DFT-LDA predicts that Al1 As1 In2 P3 Sb1 (Pm, monoclinic) (remark: doubtful: it includes the strain energy of another functional's geometry) has an enthalpy of mixing ΔH_mix from the Amm2 end members In3AlP3As and Sb3AlP3As of 99.25 meV atom⁻¹.